Calculated properties

[DFT-HSE06] monoclinic HfO2 in P21/c, interstitial W, charge +3, spin 1/2, about C1 symmetry, nucleus: W with 7 O at 2.03 to 2.28 Å and 1 Hf at 2.52 Å, part of the defect and with the most spin (remark: transition-metal guests' couplings missed their lab check; much of the isotropic part may be the PAW potential's error; the PAW potential made test molecules' isotropic parts too large; the orbital term is left out, and may be large; the isotropic part lacks core polarization; in a test radical the isotropic part was over 25% off the all-electron value): tungsten-183 isotropic HFCC = -33.2 MHz
[DFT-HSE06] diamond cubic Si in #227, substitutional W impurity, charge 0, spin 1, about Td symmetry, nucleus: W with 4 Si at 2.44 to 2.45 Å, part of the defect and with the most spin (remark: transition-metal guests' couplings missed their lab check; much of the isotropic part may be the PAW potential's error; the PAW potential made test molecules' isotropic parts too large; the orbital term is left out, and may be large; the isotropic part lacks core polarization; in a test radical the isotropic part was over 25% off the all-electron value): tungsten-183 isotropic HFCC = -37.8 MHz